First-principles data

- V-Ni-Rh compound V<sub>4</sub>Ni<sub>5</sub>Rh<sub>4</sub> (space group I4/m, No. 87): DFT-r2SCAN formation energy per atom -0.3 eV/atom